Calculated properties

| Compound | Symmetry | System | Functional | Result |
|---|---|---|---|---|
| In₂AgAu₉ | P4/mmm, No. 123 | neutral Ag antisite on the Au site (AgAu) (site 3 of 4), 24-site supercell | DFT-r2SCAN | mean outward shift of the defect site's first shell of neighbours -0.010 Å; largest shift of a host atom 0.018 Å |
| AuTiZr₂ | P4/mmm, No. 123 | neutral Zr antisite on the Ti site (ZrTi), 32 atoms per supercell, pure elements as reference | PET-OMat-S (machine-learned potential) | defect formation energy 0.09 eV |